Computed values

## surface reaction SiH2I2_ad → SiHI2_ad + H_ad on Si-terminated MoSi2(112) (tetragonal phase) in the presence of 14.5 coadsorbed F per nm², supercell area of 1.24 nm²
r2SCAN+rVV10//rev-vdW-DF2 results
remark: the same calculation in rev-vdW-DF2 missed its lab check on clean surfaces' barriers; the layer has a lower arrangement that the search missed; the surface itself rearranges; the layer rearranges into a higher form than its reference, and a lower one may exist; may include a further rebuilding of the surface
energy of the transition state relative to the gas-phase reactant: 0.78 eV